Computed values

At the PET-MAD-S 1.6 (machine-learned potential) level, orthorhombic Nb$_2$Ru$_2$CN$_2$ (Imm2) (remark: without LO-TO splitting) shows an ω$_{max}$(Γ) of 616 cm⁻¹.
According to DFT-r2SCAN, tetragonal MgLi$_2$SiTe$_4$ (I$\bar{4}$2m) (+2% [100] uniaxial strain) has a softest optical mode frequency at q = 0 (negative if unstable) of 51.31 cm⁻¹, an orientationally averaged electronic relative permittivity ε$_r$,∞ of 5.629 and a static refractive index n(0) averaged over directions of 2.373.
According to DFT-HSE06, cubic Zr$_3$Te (Pm$\bar{3}$n) has a calculated band gap of 0.0 eV.
According to DFT-PBEsol, hexagonal Lu$_2$In (P6$_3$/mmc) has a V/N of 25 A^3/atom.
At the HSEsol level, tetragonal LiCa$_2$NTe (P4/mmm) shows a calculated band gap of 1.3 eV.
According to DFT-HSE06, rhombohedral TlYTe$_2$ (R3m) (at the lattice parameters of TlBiTe$_2$) has a calculated direct band gap of 2.299 eV.
At the SevenNet-l3i5 (machine-learned potential) level, CaPdAg4 (F-43m) (-0.5% biaxial strain in the (111) plane) shows a V/N of 20 A^3/atom.
According to r²SCAN+rVV10, rhombohedral SnGeTe$_3$ (R$\bar{3}$) has a V/N of 31 A^3/atom.